[PBEsol ΔSCF on r²SCAN+rVV10 geometries] bare monoclinic ZrO2(-111), O atom (in C4H9O; bonded to C, and to Zr of the surface; accepting an H bond from O) of reacted tBuOH (split into C4H9O (on Zr) and H (on O)), coverage 0.75 per nm² (remark: its lab check passed, but had no case like this; other products may be lower): O 1s core ionization energy (relative to the vacuum level of the surface with no adsorbate, calibrated using one experimental peak) = 535.87 eV, O 1s binding energy shift relative to the substrate peak = 0.53 eV
[transition-state theory on PBEsol] a single Hf adatom at an A step (with a square microfacet) of Ru(0001) (remark: the same calculation in r2SCAN+rVV10 missed its lab check on barriers): jump rate per path parallel to the step at its foot, 25 °C = 44 s⁻¹, jump rate per path parallel to the step at its foot, 100 °C = 6200 s⁻¹, jump rate per path parallel to the step at its foot, 250 °C = 1.8e+06 s⁻¹, jump rate per path parallel to the step at its foot, 400 °C = 4e+07 s⁻¹
[PBEsol on HSE06 geometries] diamond cubic Si, Ga_{Si}–Mn_{i} complex, net charge 0, S = 2 spin state, roughly Cs-symmetric: total spin-up minus spin-down population of the Ga atoms = 0.08 electrons, total spin-up minus spin-down population of the Mn atoms = 3.17 electrons, total spin-up minus spin-down population of the Si atoms = 0.75 electrons
[LAK ΔSCF on r²SCAN geometries] amorphous Ga-Zn oxide (Ga:Zn = 2:1), Ga atom (with a share of the trapped electrons; neighbours O at 1.85, 1.92 and 1.97 Å; nearest metal Ga at 2.37 Å; 1.68 Å from the defect) at an O vacancy (charge 0; the missing O was bonded to 3 Ga; nearest metals Ga at 1.6 Å, Ga at 1.7 Å, Zn at 3.4 Å, Zn at 3.4 Å and Ga at 3.5 Å) (remark: not checked against measurements; a learned potential made the glass; includes a lasting rearrangement of the glass): Ga 2p BE shift vs. mean Ga BE of the defect-free film = -0.20 eV